DFT results

Crystal	Symmetry	System	Theory	Result
tetragonal FeIr4Al3	P4/mmm, #123	-	MACE-MPA-0 (machine-learned potential)	bulk elastic modulus 261 GPa
trigonal Fe2Co	P-3m1, #164	-2.4% biaxial strain parallel to (0001)	MEAM (force field)	strain energy 18.85 meV atom⁻¹; average in-plane stress (σxx + σyy)/2 (tensile > 0) -11.27 GPa
TaMo2	Fd-3m	-	PET-OMat-S (machine-learned potential)	bulk elastic modulus 220 GPa
tetragonal Ag2MnSnS4	I-4, #82	-	PBEsol+DMFT	largest long-lived d-shell local moment in the paramagnetic state 4.693 μ_B; largest instantaneous d-electron local moment 4.727 μ_B
rhombohedral Ta3Nb4Co6	R-3m, #166	+1.5% biaxial strain parallel to (0001)	r2SCAN meta-GGA	mean density of states in a window of roughly ±0.4 eV centred on EF 0.975 states/eV per atom; strain energy 7.294 meV atom⁻¹; average in-plane stress (σxx + σyy)/2 (tensile > 0) 5.739 GPa
TaTiRu3Co3	P-4m2	-	r2SCAN meta-GGA	volume per atom 13 Å^3/atom
rhombohedral SnSi5	R32, #155	-	PET-OMat-S (machine-learned potential)	Hill shear modulus 47.37 GPa; isotropic Young's modulus in the Voigt–Reuss–Hill (VRH) scheme 117.0 GPa; elastic stiffness c11 139.9 GPa; elastic stiffness c12 48.84 GPa; elastic stiffness c13 31.02 GPa; elastic stiffness c33 161.6 GPa
monoclinic In2NP	Cm, #8	-	DFT-LDA	heat of formation -0.2 eV atom⁻¹
B2 W0.5Mo0.5	Pm-3m, #221	-1% biaxial strain parallel to (001)	TPSS	mean density of states in a window of roughly ±0.2 eV centred on EF 0.512 states/eV per atom; average vF 6.440 10⁵ m/s; strain energy 5.685 meV atom⁻¹; average in-plane stress (σxx + σyy)/2 (tensile > 0) -5.909 GPa
trigonal NaLiZnO2	P3m1, #156	ε_[0001] = -1.2%, uniaxial	DFT-LDA	volume per atom 10 Å^3/atom
tetragonal Y2Pt4ZnGa3	P-4m2, #115	-	r2SCAN meta-GGA	volume per atom 18 Å^3/atom
orthorhombic TaNb2	Cmmm, #65	-	SevenNet-l3i5 (machine-learned potential)	bulk elastic modulus 182 GPa